r²SCAN gives Ti8W56Zn (space group R3m) (no spin) a ρ_calc of 17.31 g/cm³, a cohesion energy of 7.40 eV per atom and a N(EF) of 0.44 per eV per atom.

r²SCAN gives Cu2 Pb1 Y2 (space group Cmmm) a ρ_calc of 7.79 g/cm³, an energy relative to the most stable decomposition products of 43 meV per atom, a cohesion energy of 4.21 eV per atom and a N(EF) of 0.66 per eV per atom.

r2SCAN+rVV10 predicts that Cu2CdSiTe2Se2 (space group C2) has a ρ_calc of 5.72 g/cm³, an energy relative to the most stable decomposition products of 24 meV per atom and a cohesion energy of 3.42 eV per atom.

r²SCAN predicts that Ca12 Mo1 O32 V7 (space group P1) has a ρ_calc of 3.62 g/cm³, an energy relative to the most stable decomposition products of 16 meV per atom and a cohesion energy of 6.00 eV per atom.

r2SCAN+rVV10 gives příbramite (CuSbSe2) (space group Pnma) a ρ_calc of 6.06 g/cm³, an energy relative to the most stable decomposition products of -8 meV per atom and a cohesion energy of 3.33 eV per atom.

r²SCAN predicts that Fe8 Hf1 Se15 (space group P1) has a ρ_calc of 5.52 g/cm³, an energy relative to the most stable decomposition products of 187 meV per atom and a cohesion energy of 3.73 eV per atom.

r²SCAN predicts that MgZn2-type YRe2 (no spin) has a ρ_calc of 13.75 g/cm³, a cohesion energy of 6.63 eV per atom and a N(EF) of 0.71 per eV per atom.

r²SCAN predicts that Pb16Zr12Ti3OsO48 (space group P1) has a ρ_calc of 8.08 g/cm³ and a cohesion energy of 5.97 eV per atom.

r²SCAN gives Tb2NiAl4Si2 (space group I4/mmm) a ρ_calc of 5.56 g/cm³ and a N(EF) of 0.307 per eV per atom.

r²SCAN predicts that ErAsTe (space group Pnma) has a ρ_calc of 8.27 g/cm³ and an energy relative to the most stable decomposition products of -3 meV per atom.

r²SCAN gives Al4 Ho1 Ni1 (space group Cmcm) a ρ_calc of 5.45 g/cm³, an energy relative to the most stable decomposition products of -3 meV per atom and a N(EF) of 0.32 per eV per atom.

r²SCAN predicts that As2 Ca1 Pd5 (space group Immm) has a ρ_calc of 8.57 g/cm³, an energy relative to the most stable decomposition products of 33 meV per atom, a cohesion energy of 4.15 eV per atom and a N(EF) of 0.64 per eV per atom.